Crystal, Space group, Case, Theory, Result
Hf2SnPtSe8, P2/m, +1.2% uniaxial strain along [100], HSE06+D3(BJ), density of electronic states g(E) within roughly 0.4 eV on either side of the Fermi level 0.107 states/eV per atom; strain energy 0.860 meV/atom; uniaxial normal stress (compression negative) 0.939 GPa
In2Al2N3P, "Cm, #8", -, PBEsol, ΔHf -0.45 eV per atom